Simulation summary

| Crystal | Space group | System | Functional | Surface energy [J/m2] |
|---|---|---|---|---|
| CrFe3 | Pm-3m | (100)-oriented surface | r²SCAN | 2.44 |
| Cu2ZnCl4 | I-42m | (001) surface | r²SCAN | 0.19 |
| Heusler Co2MnSb | Fm-3m | (331)-oriented surface | r²SCAN | 1.83 |
| Mn2Co3Si | P63/mmc | (11-21) surface | r²SCAN | 2.23 |
| SrCu3Sn4O12 | Im-3 | (110) surface | r²SCAN | 1.54 |
| C12H7O3F | P-1 | (100)-oriented surface | r²SCAN+rVV10 | 0.14 |
| PON9 | P2_1/c | (011)-oriented surface | r²SCAN+rVV10 | 0.14 |
| TbMgCo4 | F-43m | (211)-oriented surface | r²SCAN | 1.80 |
| Ni2GeP | Pbcm | (101)-oriented surface, no spin | r²SCAN | 1.30 |
| Ni2TaAl | Fm-3m | (110) surface, no spin | r²SCAN | 2.20 |
| BiPd2Te3 | P-3m1 | (10-11)-oriented surface | r²SCAN+rVV10 | 0.62 |
| Ag3ZrTe4 | P-43m | (100) surface | r²SCAN | 0.29 |